DFT results

| formula | symmetry | case | theory | remark | result |
|---|---|---|---|---|---|
| Y5InTe4 (yttrium indium telluride) | - | thin film exposing the (001) face, about 9 Å thick (on the ordered crystal's own axes), with Al for the outermost In | hybrid DFT (HSE06) | - | density of states within about 0.2 eV of the Fermi energy 0.314 states/eV per atom |
| Nb2IrS6 (niobium iridium sulfide) | C2/m, #12 | 2D sheet, 2 layers | vdW-DF | - | density of states within about 0.2 eV of the Fermi energy 0.172 states/eV per atom |
| Sr-Pd-Zn-Ga compound SrPdZnGa2 | I-4m2, #119 | - | HISS | - | density of states within about 0.2 eV of the Fermi energy 0.422 states/eV per atom |
| HfZrCoAs (hafnium zirconium cobalt arsenide) | P21/m, #11 | (100) slab, 9.9 Å film | mBEEF | - | density of states within about 0.2 eV of the Fermi energy 0.672 states/eV per atom |
| Ti-Mo compound TiMo | Pmmn, #59 | (100) slab, 11.1 Å film | DFT (r2SCAN) | - | density of states within about 0.2 eV of the Fermi energy 1.225 states/eV per atom |
| Mg-Y-Au-Zn compound Mg2Y3Au3Zn | Amm2, #38 | (010) slab, 19.5 Å film | DFT (r2SCAN) | - | density of states within about 0.2 eV of the Fermi energy 0.786 states/eV per atom |
| YNb2B6 (yttrium niobium boride) | - | thin film exposing the (10-10) face, about 14 Å thick ({11-20} on the underlying hexagonal axes), with Cr for the outermost Nb | HISS | - | density of states within about 0.2 eV of the Fermi energy 0.172 states/eV per atom; near-E_F spin polarization -16.16 %; maximum spin magnetic moment on a single atom 3.230 μ_B |
| HfTa4Si3 (hafnium tantalum silicide) | I4/mcm, #140 | (101) slab, 4.5 Å film | DFT (PBEsol) | - | density of states within about 0.2 eV of the Fermi energy 0.719 states/eV per atom |
| ordered In0.5Ga0.5As | R-3m, #166 | (11-20) slab, 7.7 Å film | DFT (PBEsol) | - | density of states within about 0.2 eV of the Fermi energy 0.324 states/eV per atom |
| Ti-V-Sn compound Ti2VSn | P4/mmm, #123 | - | mBEEF | - | density of states within about 0.2 eV of the Fermi energy 0.727 states/eV per atom; mean Fermi velocity ⟨v_F⟩ 3.249 10⁵ m/s |
| Po | R-3m, #166 | (11-20) slab, 11.9 Å film | DFT (PBEsol) | doubtful | density of states within about 0.2 eV of the Fermi energy 0.489 states/eV per atom |
| Ti6NO2 | P-31m, #162 | (11-20) slab, 10.2 Å film | DFT (r2SCAN) | - | density of states within about 0.2 eV of the Fermi energy 0.982 states/eV per atom |
| TaNiGe (tantalum nickel germanide) | Pnma, #62 | (010) slab, 3.7 Å film | DFT (PBEsol) | - | density of states within about 0.2 eV of the Fermi energy 1.056 states/eV per atom |
| SrFeN2 (strontium iron nitride) | P21/c, #14 | (001) slab, 12.3 Å film | DFT (r2SCAN) | - | density of states within about 0.2 eV of the Fermi energy 0.498 states/eV per atom |
| Nb-Ni-Sn compound NbNi2Sn | - | thin film exposing the (110) face, about 11 Å thick | DFT (r2SCAN) | - | density of states within about 0.2 eV of the Fermi energy 0.522 states/eV per atom |
| CrMn2Si | Fm-3m | (110) surface, 5.9 Å film | DFT (LDA) | doubtful | density of states within about 0.2 eV of the Fermi energy 0.895 states/eV per atom; near-E_F spin polarization -19.26 %; maximum spin magnetic moment on a single atom 1.424 μ_B |
| Cu2In2Sb (copper indium antimonide) | C2/m, #12 | (100) slab, 4.3 Å film | TASK | - | density of states within about 0.2 eV of the Fermi energy 0.650 states/eV per atom |
| Mn2Ga2Si (manganese gallium silicide) | P-3m1, #164 | (0001) slab, 10.0 Å film | r²SCAN+rVV10 | - | density of states within about 0.2 eV of the Fermi energy 0.516 states/eV per atom; near-E_F spin polarization -53.39 %; maximum spin magnetic moment on a single atom 3.425 μ_B |
| CoSn4 | P4/nbm | (100) surface, 12.4 Å film | r²SCAN+rVV10 | doubtful | density of states within about 0.2 eV of the Fermi energy 0.474 states/eV per atom |
| Mn3Pt | Pm-3m | (311) surface, 5.4 Å film | DFT (PBEsol) | doubtful | density of states within about 0.2 eV of the Fermi energy 1.164 states/eV per atom; near-E_F spin polarization -6.57 %; maximum spin magnetic moment on a single atom 3.664 μ_B |
| TiSnSe4 (titanium tin selenide) | C2/m, #12 | 2D sheet, 2 layers | DFT (LDA) | - | density of states within about 0.2 eV of the Fermi energy 0.265 states/eV per atom |
| YCuSi (yttrium copper silicide) | P-6m2, #187 | - | DFT (r2SCAN) | - | density of states within about 0.2 eV of the Fermi energy 0.509 states/eV per atom; mean Fermi velocity ⟨v_F⟩ 4.730 10⁵ m/s |
| Fe-Ir compound Fe2Ir | C2/m, #12 | - | hybrid DFT (HSE06) | - | density of states within about 0.2 eV of the Fermi energy 0.363 states/eV per atom; near-E_F spin polarization -24.34 %; maximum spin magnetic moment on a single atom 3.310 μ_B |
| V-Mo-Cr compound V3Mo2Cr4 | P-3m1, #164 | (10-10) slab, 10.8 Å film | N12 | - | density of states within about 0.2 eV of the Fermi energy 0.912 states/eV per atom |
| IrNiSe4 (iridium nickel selenide) | C2/m, #12 | 2D sheet, 2 layers | rev-vdW-DF2 | - | density of states within about 0.2 eV of the Fermi energy 0.616 states/eV per atom |
| Sc-Zn-In compound ScZnIn2 | - | thin film exposing the (001) face, about 7 Å thick ({0001} on the underlying hexagonal axes), with Ga for the outermost In | optB88-vdW | - | density of states within about 0.2 eV of the Fermi energy 0.625 states/eV per atom |
| Ag-Cu compound AgCu2 | I4/mmm, #139 | (101) slab, 10.6 Å film | BEEF-vdW | - | density of states within about 0.2 eV of the Fermi energy 0.291 states/eV per atom |
| Ca-Ni-Ga compound CaNi2Ga2 | - | thin film exposing the (100) face, about 8 Å thick, with Li for the outermost Ca | hybrid DFT (HSE06) | - | density of states within about 0.2 eV of the Fermi energy 0.395 states/eV per atom |
| Zr4CN3 | P-3m1, #164 | (11-20) slab, 6.4 Å film | hybrid DFT (HSE06) | - | density of states within about 0.2 eV of the Fermi energy 0.460 states/eV per atom |
| CaSn4Se6 | - | (100) film, about 9 Å thick (on the ordered crystal's own axes) | DFT (PBEsol) | - | density of states within about 0.2 eV of the Fermi energy 0.426 states/eV per atom |
| La-Hf-Ir compound LaHf2Ir2 | I4/mmm, #139 | (100) slab, 8.9 Å film | DFT (LDA) | - | density of states within about 0.2 eV of the Fermi energy 1.204 states/eV per atom |
| LaZn2As2 (lanthanum zinc arsenide) | - | thin film exposing the (10-11) face, about 10 Å thick (on the ordered crystal's own axes), with Li for the outermost Zn | hybrid DFT (HSE06) | - | density of states within about 0.2 eV of the Fermi energy 0.123 states/eV per atom |